Computed values

1. Ti5Si3 (space group No. 193), interstitial Cl, under 1 bar each of HCl and H2, if no compound forms: r²SCAN (remark: not checked against measurements; beyond the dilute limit, so only a formal value) base-10 logarithm of the solid solubility of chlorine at 100 °C in atoms per matrix atom 4.2, base-10 logarithm of the solid solubility of chlorine at 400 °C in atoms per matrix atom -0.4
2. V (space group No. 229), interstitial Cl, under 1 bar of Cl2, if no compound forms: r2SCAN+rVV10 on rescaled r2SCAN geometries (remark: not checked against measurements; run without spin, though r2SCAN would give the crystal moments) base-10 logarithm of the solid solubility of chlorine at 100 °C in atoms per matrix atom -13.0, base-10 logarithm of the solid solubility of chlorine at 400 °C in atoms per matrix atom -9.3, base-10 logarithm of the solid solubility of chlorine at 800 °C in atoms per matrix atom -7.5
3. Ti (space group No. 194), Cl bound to a monovacancy, vacancies in equilibrium, under 1 bar of Cl2, if no compound forms: r2SCAN+rVV10 on rescaled r2SCAN geometries (remark: not checked against measurements) base-10 logarithm of the solid solubility of chlorine at 100 °C in atoms per matrix atom -9.9, base-10 logarithm of the solid solubility of chlorine at 400 °C in atoms per matrix atom -7.1, base-10 logarithm of the solid solubility of chlorine at 800 °C in atoms per matrix atom -5.8